Computed values

crystal & symmetry & theory & density of states within about 0.2 eV of the Fermi energy [states/eV per atom] & arithmetic mean of the Voigt and Reuss shear moduli [GPa] & polycrystalline Young's modulus (Hill) [GPa] & Poisson's ratio (Voigt–Reuss–Hill average) \\
\hline
SnZrSe$_4$ & C2/m & rVV10 & 0.319 & 14.86 & 39.02 & 0.313 \\